Calculated properties

HSEsol predicts that the (010) facet of monoclinic KHO (space group P21/c, No. 14) (5.9 Å film) has an electron affinity (EA) of 0.6 eV.
HSE12s predicts that the (100) facet of tetragonal ordered AlP0.4Sb0.6 (space group I-4m2, No. 119) (4.2 Å film) has an electron affinity (EA) of 3.7 eV.
HSEsol gives the (010) facet of monoclinic CdSnO3 (space group P21/m, No. 11) (6.5 Å film) an electron affinity (EA) of 4.7 eV.
r²SCAN predicts that the (010) facet of monoclinic BaV2O6 (space group C2/m, No. 12) (7.5 Å film) has an electron affinity (EA) of 3.6 eV.
GGA-PBEsol predicts that the (11-20) surface of CdInSbSe (space group R3m) (6.7 Å film) has an electron affinity (EA) of 4.1 eV.
GGA-PBEsol gives the (11-20) surface of RbAuTe (space group P63/mmc) (7.0 Å film) an electron affinity (EA) of 2.9 eV.
r²SCAN predicts that the (100) facet of tetragonal NaAlI4 (space group I-4, No. 82) (14.3 Å film) has an electron affinity (EA) of 2.4 eV.
HSE predicts that the (110) facet of chalcopyrite CdSnSb2 (9.2 Å film) has an electron affinity (EA) of 4.2 eV.
r²SCAN+D3(BJ) predicts that a freestanding sheet of triclinic NbSe2IBr (space group P-1, No. 2) (4 layers) has an electron affinity (EA) of 4.1 eV.
r²SCAN predicts that the (100) surface of InGaAl2O6 (space group C2/c) (8.0 Å film) has an electron affinity (EA) of 5.0 eV.
r²SCAN predicts that the (100) facet of tetragonal ordered Ba0.8Ca0.2F2 (space group I4/m, No. 87) (9.5 Å film) has an electron affinity (EA) of 0.7 eV.
sX-LDA gives the (110) facet of tetragonal Al2SbBi (space group I-42d, No. 122) (13.3 Å film) an electron affinity (EA) of 4.1 eV.